According to transition-state theory on optB88-vdW//r2SCAN+rVV10, the reaction [C6H17NSi2]H* + Ru(EtCp)2 → [C6H17NSi2]Ru(EtCp)* + EtCpH (Ru(EtCp)2 = bis(ethylcyclopentadienyl)ruthenium) at a full inhibitor layer of hexamethyldisilazane (bound by SiMe3(NHSiMe3) → Si2C6H18N* + ½ H2; 1.9 per nm²) on Ru (0001), bare (cell footprint 1.57 nm², gas pressure set to 10 Pa) (remark: not checked against measurements; with estimated vibrations) has a common logarithm of the forward reaction rate coefficient (per second, from the adsorbed state) at 250 °C of -11.7.
At the transition-state theory on HSE06-D3(BJ)//r2SCAN+rVV10 level, the reaction [CH3O3S]* + MoO2Cl2 → Cl* + [CH3O3S]MoO2Cl at a full inhibitor layer of methanesulfonic acid (bound by MeSO3H + OH* → CH3SO3* + H2O; 3.6 per nm²), less one molecule per cell, on amorphous Al2O3 with 7.2 OH per nm² (1.11 nm² cell, gas at 10 Pa) (remark: not checked against measurements; one patch of a glass that a learned potential made; the slab has a lower form; with estimated vibrations) shows a common logarithm of the forward reaction rate coefficient (per second, from the adsorbed state) at 400 °C of -0.7.
According to transition-state theory on rev-vdW-DF2//r2SCAN+rVV10, the reaction imidazole → N2C3H3* + H* (by N-H scission, opening one of the surface's Si-O bonds) on amorphous SiO2 with 4.1 OH per nm² (1.45 nm² cell, gas at 10 Pa) (remark: this method missed its lab check on sticking probabilities; one patch of a glass that a learned potential made; the slab has a lower form; with estimated vibrations) has a common logarithm of the forward reaction rate coefficient (per second, from the adsorbed state) at 250 °C of -9.8.
At the transition-state theory on optB88-vdW//r2SCAN+rVV10 level, the reaction F* + Hf(NMe2)4 → NMe2* + HfF(NMe2)3 (Hf(NMe2)4 = tetrakis(dimethylamido)hafnium) on non-crystalline Si3N4 with areal densities of 4.3 F and 4.3 NH per square nanometre (cell footprint 1.16 nm², gas pressure set to 10 Pa) (remark: r2SCAN+rVV10 missed its lab check on sticking probabilities; its edge-sharing tetrahedra may be unusually reactive; one patch of a glass that a learned potential made; the slab has a lower form; with estimated vibrations) shows a common logarithm of the forward reaction rate coefficient (per second, from the adsorbed state) at 250 °C of 3.2.